According to DFT-r2SCAN, a (001) film of InCl (about 9 Å thick) has an electron affinity of 3.32 eV.
At the DFT-r2SCAN level, the (11-20) surface of GaAlNP (space group R3m) (7.0 Å film) shows an electron affinity of 4.05 eV.
At the DFT-PBE level, the (11-20) surface of In2AlPAs2 (space group P3m1) (8.4 Å film) shows an electron affinity of 3.95 eV.
At the PBE+D3 level, rock-salt NaCl(110) (space group Fm3̄m) (6.0 Å film) shows an electron affinity of 2.08 eV. Experimentally, NaCl (rock salt, Fm-3m) has an electron affinity of 0.5 eV (single crystal, from lowering of Na work function at Na colloids in NaCl, photoconductivity versus photoemission threshold).